Computed values

Compound & Symmetry & Case & Theory & Remark & Highest zone-center phonon frequency [cm⁻¹] \\
\hline
Hf2TiO6 & Immm & - & DFT (PBEsol) & without LO-TO splitting & 666 \\
InScN2 & P4/mmm & on the lattice of YScN2 & DFT-LDA & without LO-TO splitting & 487 \\
ordered Zr$_{0.5}$Ti$_{0.5}$N & P4/mmm & +1% uniaxial deformation along [001] & DFT (PBE) & without LO-TO splitting & 553 \\
AuBiIn & F-43m & - & PET-OMAD-S (machine-learned potential) & without LO-TO splitting & 98 \\
TiN & Fm-3m & on the lattice of TiC & DFT (PBE) & without LO-TO splitting & 441 \\
cubic Laves phase Au$_2$Pb & - & - & PET-OMat-S (machine-learned potential) & without LO-TO splitting & 168 \\
MgCdSn$_2$O$_4$ & Amm2 & - & MACE-MPA-0 (machine-learned potential) & doubtful: it relaxed to a cell whose proportions differ from the given one's by over 8%; without LO-TO splitting & 489 \\
Nb2Mo2CO3 & P3m1 & - & PET-MAD-S 1.6 (machine-learned potential) & without LO-TO splitting & 689 \\
orthorhombic lead(II) chloride & - & - & DFT (PBEsol) & without LO-TO splitting & 219 \\
AlPO$_4$ (aluminium phosphate) & I-4 & +2.4% uniaxial deformation along [110] & MACE-MPA-0 (machine-learned potential) & without LO-TO splitting & 1091 \\
In$_2$Ga$_2$SSe$_3$ & P3m1 & - & SevenNet-0+D3(BJ) (machine-learned potential) & without LO-TO splitting & 265 \\
LiPb & P-6m2 & - & PET-MAD-S 1.6 (machine-learned potential) & without LO-TO splitting & 336 \\
Au$_4$InBi & R3 & -1.5% uniaxial deformation along [0001] & DFT-LDA & without LO-TO splitting & 220 \\
V2GeSn & R3m & - & SevenNet-0 (machine-learned potential) & without LO-TO splitting & 244 \\
TaW2MoSe8 & Pmm2 & - & GFN1-xTB (tight binding) & without LO-TO splitting & 302 \\
TiAl$_2$ & Fm-3m & same cell size and shape as PtAl$_2$ & EAM (force field) & without LO-TO splitting & 330 \\